| Formula | Symmetry | System | Method | Remark | Result |
|---|---|---|---|---|---|
| BaCaBiBr | R3̄m | neutral bismuth-site vacancy, cell size N_atoms = 32 | hybrid DFT (HSE06) | - | theoretical energy gap between occupied and unoccupied states 0.000 eV; net spin magnetic moment per cell 1 μ_B; maximum local spin moment 0.046 μ_B |
| Hf₂GeSiO₈ | C2 | neutral hafnium-site vacancy (site 1 of 2), cell size N_atoms = 24 | MS2 | - | net spin magnetic moment per cell 4 μ_B; maximum local spin moment 0.624 μ_B |
| InBiO₂ | - | film with its surfaces parallel to the (101̄0) planes, thickness: approx. 9 Å, indexing: ordered cell | DFT (r2SCAN) | - | theoretical band gap 0.00 eV |
| MnIrCl₆ | C2 | - | HLE17 | - | theoretical band gap 0.00 eV |
| TaW2Mo4 | I4mm | neutral W vacancy (8-fold site), 35-atom cell | BEEF-vdW | - | mean density of states in a window of roughly ±0.4 eV centred on EF 0.609 states/eV per atom |
| SbSeO | C2 | 2D sheet, 1 layer thick | r2SCAN+D3(BJ) | - | theoretical band gap 1.56 eV |
| Pd2GeO6 | C2/m | - | rVV10 | - | orientationally averaged effective hole mass (harmonic average) 2.323 m_0; VRH shear modulus G 45.49 GPa; Young's modulus (Voigt–Reuss–Hill average) 114.4 GPa; Hill-averaged Poisson ratio 0.258 |
| TaNb2VC2 | P3m1 | (11-20) surface, 9.2 Å film | mBEEF | doubtful: it includes the strain energy of another functional's geometry | surface energy 3.10 J/m² |